Within HSE06 hybrid DFT, NaInSbH (P63mc) (using the NaInAsH cell parameters) is found to have a computed VBM–CBM gap of 1.1 eV.
Within MACE-MPA-0 (machine-learned potential), Sc3Zn4 (I4/mmm) is found to have a Hill-averaged shear modulus GH of 35.76 GPa, a Young's modulus (Voigt–Reuss–Hill average) of 90.84 GPa, a C11 of 98.70 GPa, a C12 of 36.54 GPa, a C13 of 56.33 GPa and a C33 of 101.2 GPa.